| formula | space group | case | theory | remark | result |
|---|---|---|---|---|---|
| InTe | - | 2D form | PBE+D3(BJ) | - | formation energy -0.20 eV per atom |
| KTlOSe | Pmm2 | - | PBE+D3(BJ) | - | volume 27.5 Å³ per atom |
| HfTiZr2N4 | Cm | 1 + 1 superlattice | PET-OMat-S (machine-learned potential) | - | bulk modulus 239 GPa |
| ordered GaTe0.5Se0.5 | - | 2D form, two layers, parallel, Se over Te | GLLB-SC | - | theoretical smallest direct gap 1.609 eV |
| HgZnSeS | R3m | 1 + 1 superlattice | GGA-PBE | - | highest zone-centre vibration of the computed cell 253.2 cm⁻¹ |
| Y2TlInO2Se2 | Pmm2 | 1 + 1 superlattice | GGA-PBE | - | mean distance from In to its 4 nearest neighbours 2.906 Å |
| Ir2Pd3 | Immm | - | GGA-PBEsol | - | volume 14.3 Å³ per atom |
| PtSe2 | - | sheet, two layers, turned 180°, Se over a deeper Se | PBE+D3(BJ) | - | binding energy of the two layers 0.521 J/m² |
| Li2Zn3Te4 | P-43m | - | GGA-PBE | - | mean electron effective mass 0.12 electron masses |
| CoCl2 | - | sheet, two layers, parallel, Cl over a deeper Cl | GGA-PBEsol | - | net magnetic moment 1.00 μB per atom |
| YGaSc4N6 | P2/c | 2 + 2 superlattice | MACE-MPA-0 (machine-learned potential) | - | formation energy -1.54 eV per atom |
| MgLaScO4 | I4mm | 1 + 1 superlattice | GGA-PBEsol | - | formation energy -3.07 eV per atom |
| CsSnIClBr | Pmm2 | 2 + 2 superlattice | PET-OMat-S (machine-learned potential) | - | formation energy -1.34 eV per atom |
| MoS2 | - | 2D form, two layers, parallel, S over S | vdW-DF-cx | - | ionization potential 5.75 eV |
| HfSn3S8 | Cm | - | PBE+D3(BJ) | doubtful: the gap is so narrow that the bands may be inverted | mean electron effective mass 0.50 electron masses |
| KLiNb2O6 | R3 | - | GGA-PBEsol | - | volume 12.4 Å³ per atom |